Calculated properties

At the binary-encounter-Bethe (BEB) theory on G0W0 levels//ωB97X-D3(BJ) level, gaseous WCl5(OH2) (name: aquapentachlorotungsten) (remark: not checked against measurements) shows a rate coefficient for ionization by electron impact (Maxwell–Boltzmann distribution, k_BT_e = 2 eV) of 5.9e-16 m³/s, a rate coefficient for ionization by electron impact (Maxwell–Boltzmann distribution, k_BT_e = 3 eV) of 5.2e-15 m³/s, a rate coefficient for ionization by electron impact (Maxwell–Boltzmann distribution, k_BT_e = 5 eV) of 3.5e-14 m³/s and a rate coefficient for ionization by electron impact (Maxwell–Boltzmann distribution, k_BT_e = 10 eV) of 1.8e-13 m³/s.